Crystal & Method & Remark & Result \\
\hline
amorphous Si51Al43B6 oxide & r2SCAN with HSE06's shift & a learned potential made the glass & calculated Tauc optical gap 6.41 eV; optical constant n at 633 nm 1.528 \\
amorphous Ge28Se53S19 & r2SCAN with HSE06's shift & a learned potential made the glass; this method failed a lab check: Tauc gap, between like materials & calculated Tauc optical gap 2.00 eV \\
glassy Se44Ga28Ge28 & r2SCAN with HSE06's shift & a learned potential made the glass; this method failed a lab check: Tauc gap, between like materials & calculated Tauc optical gap 0.904 eV \\
amorphous La33Ti31Si19Hf17 oxide & r2SCAN with HSE06's shift & a learned potential made the glass & calculated Tauc optical gap 4.52 eV; optical constant n at 633 nm 2.057 \\
glassy Si0.8Y0.2O0.85N0.7 & r2SCAN with HSE06's shift & a learned potential made the glass & calculated Tauc optical gap 4.72 eV; optical constant n at 633 nm 1.859 \\
amorphous Si82Mg12Al6 oxide & r2SCAN with HSE06's shift & a learned potential made the glass & calculated Tauc optical gap 7.00 eV; optical constant n at 633 nm 1.482 \\
glassy HfO2-ZrO2-SrO (40 mol% ZrO2 and 9 mol% SrO, balance HfO2) & r2SCAN with HSE06's shift & a learned potential made the glass & calculated Tauc optical gap 5.35 eV; optical constant n at 633 nm 2.079 \\
glassy Se54As41Ag5 & r2SCAN with HSE06's shift & a learned potential made the glass; this method failed a lab check: Tauc gap, between like materials & calculated Tauc optical gap 1.30 eV \\
amorphous Ti91Hf9 oxide & r2SCAN with HSE06's shift & a learned potential made the glass & calculated Tauc optical gap 4.00 eV; optical constant n at 633 nm 2.383 \\
amorphous Si71Y29 oxynitride with 25% N & r2SCAN with HSE06's shift & a learned potential made the glass & calculated Tauc optical gap 5.15 eV; optical constant n at 633 nm 1.780 \\
amorphous Al40Zr31Ta29 oxide & r2SCAN with HSE06's shift & a learned potential made the glass & calculated Tauc optical gap 5.05 eV; optical constant n at 633 nm 1.983 \\
glassy Si0.57Ba0.33Al0.1O1.26N0.24 & r2SCAN with HSE06's shift & a learned potential made the glass & calculated Tauc optical gap 5.22 eV; optical constant n at 633 nm 1.698 \\
glassy HfO2-SiO2 (30 mol% SiO2, balance HfO2) & r2SCAN with HSE06's shift & a learned potential made the glass & calculated Tauc optical gap 5.67 eV; optical constant n at 633 nm 1.915 \\
amorphous Ti36Nb33Al31 oxide & r2SCAN with HSE06's shift & a learned potential made the glass & calculated Tauc optical gap 4.21 eV; optical constant n at 633 nm 2.098 \\
glassy 95HfO$_{2}$–5GeO$_{2}$ (mol%) & r2SCAN with HSE06's shift & a learned potential made the glass & calculated Tauc optical gap 5.44 eV; optical constant n at 633 nm 2.083 \\
glassy Se46S29Ge25 & r2SCAN with HSE06's shift & a learned potential made the glass; this method failed a lab check: Tauc gap, between like materials & calculated Tauc optical gap 1.92 eV \\